First-principles data

Calculations on a (010) slab of BaCaCdPAs (#36) (film thickness 8.6 Å) with HSE12s yield a calculated minimum direct band gap of 1.012 eV.
Calculations on the (11-20) surface of CaCu2S2 (P-3m1) (15.4 Å film) with DFT-r2SCAN yield a calculated minimum direct band gap of 1.565 eV.
Calculations on a 2D sheet of InGaSe2 (#156) (1 layer thick) with vdW-DF-cx yield a calculated minimum direct band gap of 1.717 eV.
With HSEsol+SOC, we obtain for a (010) slab of Ga4AlP3Sb2 (#8) (film thickness 8.1 Å) a calculated minimum direct band gap of 1.690 eV.
Calculations on a (001) slab of KAs (#19) (film thickness 17.3 Å) with DFT-HSE06 yield a calculated minimum direct band gap of 1.321 eV.
Calculations on a (11-20) slab of KLaSSe (#160) (film thickness 10.8 Å) with r2SCAN+SOC yield a calculated minimum direct band gap of 2.336 eV.
With r2SCAN+SOC, we obtain for GaAl2P2Sb (#119) a calculated minimum direct band gap of 1.228 eV.
With DFT-PBEsol, we obtain for KTlSe2 (#140) a calculated minimum direct band gap of 1.186 eV.
Calculations on a (010) slab of CdSn5Se6 (#12) (film thickness 18.8 Å) with HISS yield a calculated minimum direct band gap of 0.429 eV.
With DFT-HSE06, we obtain for the (11-20) surface of CsAcS2 (R3m) (4.4 Å film) a calculated minimum direct band gap of 3.343 eV.
With HISS, we obtain for MgAg2GeS4 (#82) a calculated minimum direct band gap of 2.982 eV.
Calculations on BaAl2Ti2O8 (#147) with DFT-HSE06 yield a calculated minimum direct band gap of 6.681 eV.